Within HSE06@PBE, the (010) surface of Ga3P2As (Imm2) (5.9 Å film) is found to have a calculated smallest direct gap of 1.664 eV. Within DFT-PBEsol, Mn3Co3S2O4 (C2/m) (remark: doubtful) is found to have a formation enthalpy of -0.74 eV per atom. Within DFT (LDA), the Fe<sub>2</sub>Ni<sub>3</sub> (001) surface (Immm) (19.0 Å film) (remark: doubtful: it includes the strain energy of another functional's geometry) is found to have a surface energy σ of 3.38 J/m². A Ge-on-P substitution (GeP) in Na<sub>2</sub>ScCPO<sub>7</sub> (P2<sub>1</sub>/m) (1 in 4) was studied in DFT-PBE, where its a equals 5.338 Å, its unit-cell parameter b equals 6.802 Å, its lattice parameter c equals 9.205 Å, its avg. dopant–NN distance (4 neighbors) equals 1.767 Å and its relative change in volume per atom equals 0.580 %. Within rVV10, a sheet of CdSn5O6 (Pmm2) (2 layers) is found to have an energy of cleavage of 0.58 J/m². A F-on-O substitution (FO) (site 5 of 6) in Zn<sub>3</sub>InGaO<sub>6</sub> (R3m) (16.7% F) was studied in DFT-PBE, where its calculated largest eigenvalue gap in the neighborhood of the Fermi level equals 0.264 eV and its calculated energy separation between the highest filled and lowest empty states equals 0.000 eV. Measurements on Zn3InGaO6 (amorphous) find an optical gap of 2.95 eV (298 K, nominal target composition, film Zn content differs, Tauc plot). Within RPBE, a neutral H interstitial (H<sub>i</sub>) in ordered Hf<sub>0.75</sub>Zr<sub>0.25</sub>O<sub>2</sub> (I-42m) (24-atom cell) is found to have a calculated largest eigenvalue gap in the neighborhood of the Fermi level of 3.807 eV and a calculated energy separation between the highest filled and lowest empty states of 0.000 eV. Ta substituting for Zr in ZrPt3Si4 (Pm) (under -3% of biaxial strain in the (001) plane (on the ordered crystal's own axes), 1 in 4) was studied in DFT-PBE, where its N(E) within ~0.4 eV of E<sub>F</sub> equals 0.440 states/eV per atom.